Calculated properties

We ran rev-vdW-DF2 on HCOO* dissociation to CO2* + H* at the (111) surface of platinum (remark: not checked against measurements) and found that its reaction energy with each species adsorbed separately is -0.35 eV. When a single Cu-for-Al substitution in the terminating Al plane of NiAl(100) is calculated with r2SCAN+rVV10 on rescaled rev-vdW-DF2 geometries (remark: the same calculation in rev-vdW-DF2 missed its lab check on pure metals), the segregation energy ΔE_seg referenced to a like site 5.7 Å beneath the surface (negative values favour this site) is -0.91 eV. We ran r²SCAN on a Zn atom (bonded to 4 O; 3.41 Å from the defect) at an O vacancy (charge 0; the missing O was bonded to 1 In and 3 Zn; nearest metals Zn at 1.5 Å, Zn at 1.7 Å, Zn at 1.8 Å, In at 2.8 Å and In at 2.9 Å) in amorphous In-Zn oxide (In:Zn = 1:2) (remark: such values missed their lab check; a learned potential made the glass; the sign means little, as η is near 1) and found that its C_Q(⁶⁷Zn) is -11.2 MHz and its η (EFG) is 0.93. When phosphorus-doped 2H-MoSe2 (P63/mmc) at a doping level of 6.7×10²⁰ atoms/cm³ (2.08% Se-site substitution) (bulk layered crystal, periodic array of neutral dopants, at the undoped r2SCAN+rVV10 lattice, no spin-orbit coupling) is calculated with HSE06 on r2SCAN+rVV10 geometries (remark: this method missed its lab check), the rigid-band optical effective mass of the undoped host along the c axis at the same hole density is 1.23 mₑ and the optical effective mass in the plane normal to c of the pure host with the Fermi level rigidly shifted to give the same hole density is 0.806 mₑ.